We ran DFT-HSE06 on a (010) surface slab of TiPt2 (with a thickness of about 8 Å) and found that its density of states within about 0.2 eV of the Fermi energy is 0.759 states/eV per atom.